Calculated properties

r²SCAN run on HfO2 (Pmn21) finished: mean on-site interatomic force constant (IFC) for Hf = 365 N/m, mean on-site interatomic force constant (IFC) for O = 230 N/m
r2SCAN+U run on NiTaO4 (I4_1md) finished: mean on-site interatomic force constant (IFC) for Ni = 316 N/m, mean on-site interatomic force constant (IFC) for Ta = 370 N/m, mean on-site interatomic force constant (IFC) for O = 217 N/m
r²SCAN run on Ti6Ga2O (Fm-3m) finished: mean on-site interatomic force constant (IFC) for Ti = 166 N/m, mean on-site interatomic force constant (IFC) for Ga = 121 N/m, mean on-site interatomic force constant (IFC) for O = 200 N/m
r²SCAN run on tetragonal niobium oxyphosphate finished: mean on-site interatomic force constant (IFC) for Nb = 599 N/m, mean on-site interatomic force constant (IFC) for P = 987 N/m, mean on-site interatomic force constant (IFC) for O = 345 N/m
r2SCAN+U run on CaMn7O12 (Im-3) finished: mean on-site interatomic force constant (IFC) for Ca = 71 N/m, mean on-site interatomic force constant (IFC) for Mn = 307 N/m, mean on-site interatomic force constant (IFC) for O = 166 N/m
r²SCAN run on CdZnGe2As4 (I-4) finished: mean on-site interatomic force constant (IFC) for Cd = 102 N/m, mean on-site interatomic force constant (IFC) for Zn = 92 N/m, mean on-site interatomic force constant (IFC) for Ge = 179 N/m, mean on-site interatomic force constant (IFC) for As = 161 N/m
r²SCAN run on Zn4MnSe5 (R3m) finished: mean on-site interatomic force constant (IFC) for Zn = 97 N/m, mean on-site interatomic force constant (IFC) for Mn = 109 N/m, mean on-site interatomic force constant (IFC) for Se = 134 N/m
r²SCAN run on LaCeN2 (R-3m) finished: mean on-site interatomic force constant (IFC) for La = 139 N/m, mean on-site interatomic force constant (IFC) for Ce = 166 N/m, mean on-site interatomic force constant (IFC) for N = 64 N/m
r²SCAN run on strontium orthoborate (Sr3(BO3)2) (R-3c) finished: mean on-site interatomic force constant (IFC) for Sr = 136 N/m, mean on-site interatomic force constant (IFC) for B = 591 N/m, mean on-site interatomic force constant (IFC) for O = 282 N/m
r²SCAN run on Cs2LiPO4 (Cmc2_1) finished: mean on-site interatomic force constant (IFC) for Cs = 44 N/m, mean on-site interatomic force constant (IFC) for Li = 75 N/m, mean on-site interatomic force constant (IFC) for P = 978 N/m, mean on-site interatomic force constant (IFC) for O = 296 N/m
r²SCAN run on SrRu2O8 (R-3) finished: mean on-site interatomic force constant (IFC) for Sr = 74 N/m, mean on-site interatomic force constant (IFC) for Ru = 908 N/m, mean on-site interatomic force constant (IFC) for O = 232 N/m
r2SCAN+U run on denningite-type MnTe2O5 finished: mean on-site interatomic force constant (IFC) for Mn = 128 N/m, mean on-site interatomic force constant (IFC) for Te = 427 N/m, mean on-site interatomic force constant (IFC) for O = 203 N/m
r²SCAN run on MgCd2S3 (Imm2) finished: mean on-site interatomic force constant (IFC) for Mg = 110 N/m, mean on-site interatomic force constant (IFC) for Cd = 96 N/m, mean on-site interatomic force constant (IFC) for S = 126 N/m
r²SCAN run on CaLa2S2F4 (I4/mmm) finished: mean on-site interatomic force constant (IFC) for Ca = 111 N/m, mean on-site interatomic force constant (IFC) for La = 155 N/m, mean on-site interatomic force constant (IFC) for S = 107 N/m, mean on-site interatomic force constant (IFC) for F = 76 N/m
r²SCAN run on Zn2OSe (I-42d) finished: mean on-site interatomic force constant (IFC) for Zn = 124 N/m, mean on-site interatomic force constant (IFC) for O = 168 N/m, mean on-site interatomic force constant (IFC) for Se = 154 N/m
r²SCAN run on RhSbP (P2_1/c) finished: mean on-site interatomic force constant (IFC) for Rh = 263 N/m, mean on-site interatomic force constant (IFC) for Sb = 184 N/m, mean on-site interatomic force constant (IFC) for P = 204 N/m
r²SCAN run on BaLa2MnS5 (I4/mcm) finished: mean on-site interatomic force constant (IFC) for Ba = 43 N/m, mean on-site interatomic force constant (IFC) for La = 112 N/m, mean on-site interatomic force constant (IFC) for Mn = 139 N/m, mean on-site interatomic force constant (IFC) for S = 94 N/m
r2SCAN+rVV10 run on MgCd3Te4 (P-43m) finished: mean on-site interatomic force constant (IFC) for Mg = 81 N/m, mean on-site interatomic force constant (IFC) for Cd = 76 N/m, mean on-site interatomic force constant (IFC) for Te = 103 N/m
r2SCAN+rVV10 run on Bi2GeS4 (Pnma) finished: mean on-site interatomic force constant (IFC) for Bi = 99 N/m, mean on-site interatomic force constant (IFC) for Ge = 73 N/m, mean on-site interatomic force constant (IFC) for S = 85 N/m
r²SCAN run on behierite (tantalum borate) finished: mean on-site interatomic force constant (IFC) for Ta = 572 N/m, mean on-site interatomic force constant (IFC) for B = 450 N/m, mean on-site interatomic force constant (IFC) for O = 353 N/m
r2SCAN+U run on MnSc2VO6 (P1) finished: mean on-site interatomic force constant (IFC) for Mn = 154 N/m, mean on-site interatomic force constant (IFC) for Sc = 242 N/m, mean on-site interatomic force constant (IFC) for V = 359 N/m, mean on-site interatomic force constant (IFC) for O = 190 N/m
r2SCAN+rVV10 run on CuInSe2 (P-4m2) finished: mean on-site interatomic force constant (IFC) for Cu = 62 N/m, mean on-site interatomic force constant (IFC) for In = 136 N/m, mean on-site interatomic force constant (IFC) for Se = 132 N/m
r2SCAN+U run on GaV2O5 (C2/c) finished: mean on-site interatomic force constant (IFC) for Ga = 401 N/m, mean on-site interatomic force constant (IFC) for V = 297 N/m, mean on-site interatomic force constant (IFC) for O = 245 N/m
r²SCAN run on MgInCr4Se8 (F-43m) finished: mean on-site interatomic force constant (IFC) for Mg = 89 N/m, mean on-site interatomic force constant (IFC) for In = 119 N/m, mean on-site interatomic force constant (IFC) for Cr = 147 N/m, mean on-site interatomic force constant (IFC) for Se = 118 N/m